We ran r²SCAN ΔSCF on r²SCAN+rVV10 geometries on a surface Si atom (bonded to 3 Si, and to F of the adsorbate; 0.3 Å above the adsorbate-free surface's top heavy atom) beside reacted HF (split into F (on Si) and H (on Si)) on bare Si(111), with adatoms and rest atoms (2×2) (at a coverage of 0.65/nm²) (remark: the real surface's full reconstruction is left out; other products may be lower) and found that its binding energy E_b of the silicon 2p3/2 level with respect to the vacuum level of the surface without adsorbates (calibrated to one measured line) is 105.58 eV, its Si 2p3/2 binding energy shift relative to the substrate peak is 1.50 eV, its Si 2p3/2 initial-state shift vs. the substrate line is 1.35 eV and its final-state component of the Si 2p3/2 CLS (referenced to the substrate line) is 0.15 eV.

We ran PBEsol ΔSCF on r²SCAN+rVV10 geometries on a surface Si atom (bonded to 3 N, and to Cl of the adsorbate; 0.2 Å below the adsorbate-free surface's top heavy atom; one of 2 alike) beside reacted Si2Cl6 (split into Cl4Si2 (on N and Si) and 2 × Cl (on Si)) on bare β-Si3N4(0001) (coverage 0.67 per nm²) (remark: its lab check passed, but had no case like this; the surface is metastable, as it has a lower form; other products may be lower) and found that its binding energy E_b of the silicon 2p3/2 level with respect to the vacuum level of the surface without adsorbates (calibrated to one measured line) is 107.55 eV and its Si 2p3/2 binding energy shift relative to the substrate peak is 0.82 eV.